- Be4Te3Se (P-4m2, tetragonal), temperature: 300, carriers: electrons, doping: 19: r2SCAN's bands with HSE06's correction to the gap (with spin-orbit coupling) computed band gap with SOC 2.33 eV
- NbGa3 intermetallic (I4/mmm, tetragonal): vdW-DF-cx computed energy gap 0.00 eV
- Ba2NiZn intermetallic (R3m, rhombohedral): r2SCAN+rVV10 enthalpy of formation -0.09 eV atom⁻¹
- CuHg2GaS4 (copper mercury gallium sulfide) (I-42m, tetragonal): r2SCAN+rVV10 crystallographic density Dx 6.33 g cm⁻³, energy of cohesion 3.06 eV atom⁻¹
- Zr2NiAl3 (R-3m), (10-11) surface, no spin: PBEsol surface energy per unit area 1.91 J/m2
- ilmenite NiTiO3 (R-3), (10-17) surface: r2SCAN surface energy per unit area 1.14 J/m2
- Bi2Te4O11(101) slab (C2/c, monoclinic): r2SCAN surface energy per unit area 0.24 J/m2
- Y2Sr3Ge3O12 (Ia-3d, cubic): HSE06 computed minimum direct energy gap 5.06 eV, computed band gap with SOC 5.06 eV, crystallographic density Dx 5.01 g cm⁻³, energy above the lowest-energy combination of other phases -38 meV/atom